Calculated properties

[DFT-HSE06] Co2CuAl4 intermetallic (space group No. 139): energy of formation = 0.11 eV per atom
[PET-OMat-S (machine-learned potential)] silver copper chromium telluride (Ag2Cu2CrTe4) (space group No. 12): energy of formation = -0.04 eV per atom
[DFT-r2SCAN] BaMgInGa2 (space group F222): energy of formation = -0.49 eV per atom
[DFT-r2SCAN] La3Cu4Sn4 intermetallic (space group No. 217): energy of formation = -0.44 eV per atom
[DFT-HSE06] GeNb2C2Sn (space group No. 119): energy of formation = 0.68 eV per atom
[DFT-r2SCAN] AlGeSb (space group No. 164): energy of formation = -0.02 eV per atom
[SevenNet-l3i5 (machine-learned potential)] HfWMn4 intermetallic (space group No. 216): energy of formation = -0.16 eV per atom
[PET-MAD-S 1.6+D3(BJ) (machine-learned potential)] BeZn3S2Se2 (space group No. 160): energy of formation = -0.97 eV per atom
[r2SCAN+rVV10] In4GaP4Sb (space group No. 44) (remark: doubtful: it includes the strain energy of another functional's geometry): energy of formation = -0.29 eV per atom
[MACE-MPA-0 (machine-learned potential)] Ru3CuAl6 intermetallic (space group No. 156): energy of formation = -0.45 eV per atom
[DFT-r2SCAN] YAgCuCd intermetallic (space group No. 216): energy of formation = -0.23 eV per atom
[BEEF-vdW] tin telluride (SnTe3) (space group No. 129), input structure in space group P4/nmm: energy of formation = -0.09 eV per atom
[optPBE-vdW] iron gallium germanide (FeGa6Ge2) (space group No. 189): energy of formation = 0.05 eV per atom
[DFT-PBEsol] CeAgAuGa2 intermetallic (space group No. 129): energy of formation = -0.43 eV per atom
[r2SCAN+SOC] LaRuIrAsP (space group No. 20): energy of formation = -0.99 eV per atom
[DFT-PBEsol] RhNi3Cu3Al intermetallic (space group No. 160): energy of formation = -0.09 eV per atom
[DFT-HSE06] yttrium oxide (Y3O) (space group No. 182): energy of formation = -1.43 eV per atom
[mBEEF] Sc2AuIn (space group P4/mmm): energy of formation = -0.79 eV per atom
[DFT (LDA)] Nb2TaSiGe5 (space group No. 5) (remark: doubtful: it includes the strain energy of another functional's geometry): energy of formation = -0.42 eV per atom
[DFT-PBEsol] Mo4AuGeC2 (space group No. 187): energy of formation = -0.09 eV per atom
[DFT-PBEsol] Li3NbS2Se2 (space group No. 9), Cc ordered phase, 67% dissimilar pairs: energy of formation = -1.04 eV per atom
[MACE-MPA-0 (machine-learned potential)] titanium iron germanide (TiFeGe) (space group No. 194): energy of formation = -0.43 eV per atom
[mBEEF] gallium niobium oxide (GaNbO4) (space group No. 30): energy of formation = -2.55 eV per atom
[DFT (LDA)] ZrSn2S2Se4 (space group No. 8) (remark: doubtful: it includes the strain energy of another functional's geometry): energy of formation = -0.69 eV per atom
[DFT-PBEsol] Ta3Ir2PdGaAl2 (space group Amm2): energy of formation = -0.56 eV per atom
[MS-B86bl] ZrVS4 (space group P-3m1) (remark: doubtful: it includes the strain energy of another functional's geometry): energy of formation = -1.08 eV per atom
[DFT-r2SCAN] In6AlP5Sb2 (space group No. 160): energy of formation = -0.29 eV per atom
[DFT-r2SCAN] lanthanum tin oxide (La2SnO2) (space group No. 139): energy of formation = -2.75 eV per atom
[PET-MAD-S 1.6 (machine-learned potential)] La3Cu2Zn4 intermetallic (space group No. 12): energy of formation = -0.34 eV per atom
[MS-PBEl] Ti2Nb2WRu3 intermetallic (space group No. 107) (remark: doubtful: it includes the strain energy of another functional's geometry): energy of formation = -0.45 eV per atom
[DFT-PBEsol] Cu2ZnIn2S5 (space group Cm): energy of formation = -0.56 eV per atom
[DFT-HSE06] scandium aluminum nitride (Sc4Al3N7) (space group No. 160): energy of formation = -1.69 eV per atom